Computed values

Formula & Symmetry & Method & E$_f$ [eV atom⁻¹] \\
\hline
Ba4Cu2Fe2O9 & C2 & DFT (r2SCAN) & -2.05 \\
TiCr$_2$ & R$\bar{3}$m, #166 & DFT (r2SCAN) & 0.10 \\
Tl2Au2ThTe4 & I-42d & r2SCAN+rVV10 & -0.55 \\
TmAu$_3$ & C2/m, #12 & DFT (PBE) & -0.71 \\